Compound; Space group; Method; Result
AgAlTiTe4 (silver aluminum titanium telluride); I-4; PBEsol; orientationally averaged effective hole mass (harmonic average) 0.490 m0
CsBr3; R-3m; PBEsol; mean atomic volume 56.7 Å³ per atom